Compound & System & Method & Remark & A$_{iso}$(⁶⁹Ga) [MHz] & ⁶⁹Ga anisotropic hyperfine parameter b (A∥ = a + 2b) [MHz] \\
\hline
hexagonal gallium nitride & nearest-neighbor $\mathrm{v_{N}}$–$\mathrm{Fe_{Ga}}$ pair, charge +3, spin 5/2, about C3v symmetry, nucleus: Ga with 4 N at 1.91 to 2.00 Å and 1 Fe at 2.71 Å, 2.71 Å from the atom with the most spin, mean of 3 alike & r2SCAN on HSE06 geometries & the isotropic part lacks core polarization; in a test radical the isotropic part was over 25% off the all-electron value & 2.33 & 1.08 \\